{"formula": "Mn2V2Cr3Ru", "sg": "Pmmm", "xc": "GGA-PBEsol", "remark": "doubtful", "volume per atom [Å^3/atom]": 11.8}
{"formula": "Sn5S2Te3", "sg": "R-3m, #166", "xc": "r²SCAN", "volume per atom [Å^3/atom]": 29.0}
{"formula": "Mn3Cu2IrSi6", "sg": "C2/m, #12", "xc": "r2SCAN-L", "volume per atom [Å^3/atom]": 11.7}
{"formula": "Ag5Cu3", "sg": "P2/m", "xc": "r2SCAN+rVV10", "volume per atom [Å^3/atom]": 14.9}